First-principles data

## ordered NaTa0.5Nb0.5O2 (P-6m2)
DFT (r2SCAN) results
ΔH_f: -2.45 eV atom⁻¹

## K3LiFeH6 (R-3c)
r2SCAN+rVV10 results
ΔH_f: -0.28 eV atom⁻¹

## CaHf(BO3)2 (R-3)
DFT (r2SCAN) results
ΔH_f: -3.21 eV atom⁻¹

## ScS2 (R3m)
rev-vdW-DF2 results
ΔH_f: -1.33 eV atom⁻¹

## NiRu2Te6 (P-3)
DFT (r2SCAN) results
ΔH_f: -0.30 eV atom⁻¹

## zincblende beryllium polonide
r2SCAN+rVV10 results
ΔH_f: -0.12 eV atom⁻¹

## NiPdO2 (Pmmm)
hybrid DFT (HSE06) results
ΔH_f: -0.88 eV atom⁻¹

## PbSnS2 (R3m)
DFT (r2SCAN) results
ΔH_f: -0.52 eV atom⁻¹

## iron monoxide (C2/c)
r2SCAN+U results
ΔH_f: -1.43 eV atom⁻¹
measured: FeO (wustite, Fm-3m): formation enthalpy = -63.7 kcal/mol (298 K)

## NaCl-type terbium monoarsenide
DFT (r2SCAN) results
ΔH_f: -1.83 eV atom⁻¹
measured: formation enthalpy = -75 kcal/mol (NaCl structure)

## Sc3TiTa2 (P4mm)
DFT (r2SCAN) results
ΔH_f: 0.11 eV atom⁻¹

## Ga3SbP2 (Imm2)
hybrid DFT (HSE06) results
ΔH_f: -0.38 eV atom⁻¹

## SrWON2 (Pca21)
r2SCAN+rVV10 results
ΔH_f: -1.66 eV atom⁻¹

## Sc3Ti4Ge2N10 (P-1)
DFT (r2SCAN) results
ΔH_f: -1.30 eV atom⁻¹

## ordered ReGa0.5Al0.5Si (P4mm)
HSEsol results
ΔH_f: -0.56 eV atom⁻¹

## PbTa2O6 (Pnma)
DFT-PBEsol results
ΔH_f: -2.58 eV atom⁻¹

## Pd3Te2 (Cmcm)
DFT (r2SCAN) results
ΔH_f: -0.34 eV atom⁻¹

## AgAuZn2 (Fm-3m)
DFT (r2SCAN) results
ΔH_f: -0.15 eV atom⁻¹

## ordered TlPbCuGe0.5Si0.5O4 (P-1)
r2SCAN+U results
ΔH_f: -1.53 eV atom⁻¹

## LiAlSiS4 (I-4)
DFT (r2SCAN) results
ΔH_f: -1.15 eV atom⁻¹

## W4Mo2O15F3 (P-3m1)
DFT-PBEsol results
ΔH_f: -2.26 eV atom⁻¹

## LaBiV2O8 (I-4)
DFT (r2SCAN) results
ΔH_f: -2.69 eV atom⁻¹

## KBa2FeGe2O8 (P-3m1)
r2SCAN+U results
ΔH_f: -2.30 eV atom⁻¹

## Sc3ZrAu4 (Im-3m)
DFT (r2SCAN) results
ΔH_f: -0.76 eV atom⁻¹